Computed values

At the RPBE//r²SCAN+rVV10 level, the reaction NH3(g) → N(surface) + 3/2 H2(g) on N-covered Cu(111) at a coverage of 6.1 N atoms/nm², starting from the clean surface (0.66 nm² cell) (remark: r2SCAN+rVV10 missed its lab check; a rebuilt layer, which a real surface needn't reach) shows an integral reaction energy at this coverage, averaged from zero coverage of 2.52 eV. At the rev-vdW-DF2//r²SCAN+rVV10 level, the reaction H(surface) + 1/2 I2(g) → I(surface) + 1/2 H2(g) on mixed H/I-terminated Si(100)-(2×1), made from the one-H-per-dimer-atom surface by replacing 0.8 H per nm² with I (1.18 nm² cell) (remark: r2SCAN+rVV10 missed its lab check on metals) shows an integral reaction energy at this coverage, averaged from zero coverage of -0.96 eV. According to RPBE//r²SCAN+rVV10, the reaction O(surface) + F2(g) → 2 F(surface) + 1/2 O2(g) on rearranged F-bearing amorphous SiO₂ surface in which 0.7 O atoms per nm² have each been replaced by 2 F (1.45 nm² cell) (remark: not checked against measurements; one patch of a glass that a learned potential made) has an integral reaction energy at this coverage, averaged from zero coverage of -4.28 eV. According to RPBE//r²SCAN+rVV10, the reaction OH(surface) + HCl(g) → Cl(surface) + H2O(g) on a-HfO₂, initial OH density 6.7 nm⁻², OH → Cl exchange 6.7 nm⁻² (1.20 nm² cell) (remark: not checked against measurements; a rebuilt layer, which a real surface needn't reach; one patch of a glass that a learned potential made) has an integral reaction energy at this coverage, averaged from zero coverage of -0.05 eV and a mean energy change of the reaction on going from 5.0 nm⁻² to this coverage of 0.50 eV.